Simulation summary

Crystal & Symmetry & Method & Result \\
\hline
Ga$_{11}$AgBa & C2/m, monoclinic & r2SCAN meta-GGA & shortest Ag–Ga bond length 2.65 angstrom; shortest Ga–Ga bond length 2.65 angstrom; shortest Ba–Ga bond length 3.44 angstrom \\
PtSr$_{3}$LiO$_{6}$ & R$\bar{3}$c, rhombohedral & r2SCAN meta-GGA & shortest Pt–O bond length 1.99 angstrom; shortest Li–O bond length 2.26 angstrom; shortest Sr–O bond length 2.47 angstrom \\